Calculated properties

Q: What does HSE give for a neutral Si monovacancy (V$_{Si}$) (site 4 of 4) in Ni$_{3}$Co$_{5}$Si$_{4}$ (No. 6) (24-atom cell, from the pure elements) (remark: doubtful: it includes the strain energy of another functional's geometry)?
A: The ΔE$_{f}$ is -2.2 eV.

Task: estimate the LDA result for a neutral Mg monovacancy (V$_{Mg}$) in Zn$_{2}$HgMgTe$_{4}$ (No. 156) (32-atom cell, from the pure elements).
Answer: ΔE$_{f}$ 3.2 eV

Task: estimate the HSE result for a neutral W monovacancy (V$_{W}$) (site 2 of 2) in WNbCN (No. 8) (24-atom cell, from the pure elements) (remark: doubtful: it includes the strain energy of another functional's geometry).
Answer: ΔE$_{f}$ 4.9 eV

Task: estimate the r2SCAN+D3(BJ)-ATM result for a neutral Sb vacancy in Bi2Sb2Se3Te3 (C2/m) (30-atom cell, from the pure elements) (remark: doubtful).
Answer: ΔE$_{f}$ 2.2 eV

Task: estimate the HSE06+D3(BJ) result for a neutral Te monovacancy (V$_{Te}$) (site 3 of 4) in NbTaZr$_{2}$Te$_{8}$ (No. 164) (36-atom cell, from the pure elements) (remark: doubtful: it includes the strain energy of another functional's geometry).
Answer: ΔE$_{f}$ 3.2 eV

Task: estimate the r2SCAN+rVV10 result for a neutral S vacancy (site 2 of 5) in Hf2TiV2S10 (P-3m1) (45-atom cell, from the pure elements).
Answer: ΔE$_{f}$ 2.2 eV

Q: What does TM give for a neutral Zn vacancy (site 1 of 2) in Hg3Zn2Se5 (Cm) (30-atom cell, from the pure elements) (remark: doubtful: it includes the strain energy of another functional's geometry)?
A: The ΔE$_{f}$ is 2.4 eV.

Task: estimate the optB88-vdW result for a neutral Ta monovacancy (V$_{Ta}$) in Pt$_{2}$TaS$_{3}$Se$_{3}$ (No. 156) (36-atom cell, from the pure elements) (remark: doubtful: it includes the strain energy of another functional's geometry).
Answer: ΔE$_{f}$ 3.1 eV

Q: What does HSE give for a neutral N monovacancy (V$_{N}$) (site 1 of 3) in Ti$_{8}$N$_{4}$O (No. 115) (26-atom cell, from the pure elements) (remark: doubtful: it includes the strain energy of another functional's geometry)?
A: The ΔE$_{f}$ is 3.6 eV.

Q: What does GGA-PBEsol give for a neutral Se monovacancy (V$_{Se}$) in Bi$_{2}$Ni$_{3}$Se$_{2}$ (No. 199) (28-atom cell, from the pure elements)?
A: The ΔE$_{f}$ is 2.0 eV.

Task: estimate the BEEF-vdW result for a neutral Sr monovacancy (V$_{Sr}$) in Zn$_{4}$MgSr$_{2}$Si$_{3}$ (No. 115) (30-atom cell, from the pure elements) (remark: doubtful: it includes the strain energy of another functional's geometry).
Answer: ΔE$_{f}$ 2.8 eV

Q: What does GGA-PBEsol give for neutral antisite Ag on the Au sublattice (Ag$_{Au}$) in Ag$_{2}$Au (No. 141) (24-atom cell, Ag-rich) (remark: doubtful: it relaxed to a cell whose proportions differ from the given one's by over 8%)?
A: The ΔE$_{f}$ is 0.0 eV.

Task: estimate the r²SCAN result for a neutral As self-interstitial (As$_{i}$) in IrZrAs (No. 44) (24-atom cell, from the pure elements).
Answer: ΔE$_{f}$ 2.7 eV

Task: estimate the GGA-PBEsol result for a neutral S monovacancy (V$_{S}$) (site 5 of 6) in Zn$_{5}$CdS$_{6}$ (No. 8) (24-atom cell, from the pure elements).
Answer: ΔE$_{f}$ 3.2 eV

Q: What does PET-OMat-S (machine-learned potential) give for a neutral Zr monovacancy (V$_{Zr}$) (14-fold site) in GaZr$_{3}$O (No. 63) (30-atom cell, from the pure elements)?
A: The ΔE$_{f}$ is 2.2 eV.

Task: estimate the LDA result for neutral antisite Si on the Ni sublattice (Si$_{Ni}$) in MnP-type nickel monosilicide (32-atom cell, Si-rich) (remark: doubtful: it includes the strain energy of another functional's geometry).
Answer: ΔE$_{f}$ 1.5 eV